DFT results

Crystal	System	Method	Remark	Electron energy E$_{max}$ at peak ionization cross section [eV]
gaseous CF3OCH3	name: methyl trifluoromethyl ether	binary-encounter-Bethe (BEB) theory on Hartree-Fock orbitals with an ωB97M-V threshold	not checked against measurements	112
gaseous TMCTS	name: 2,4,6,8-tetramethylcyclotetrasiloxane	binary-encounter-Bethe (BEB) theory on Hartree-Fock orbitals with an ωB97M-V threshold	not checked against measurements	80
gaseous CF2Cl2	name: dichlorodifluoromethane	binary-encounter-Bethe (BEB) theory on Hartree-Fock orbitals with an ωB97M-V threshold	not checked against measurements	90
gaseous 1,4-C6H4F2	name: 1,4-difluorobenzene	binary-encounter-Bethe (BEB) theory on Hartree-Fock orbitals with an ωB97M-V threshold	not checked against measurements	88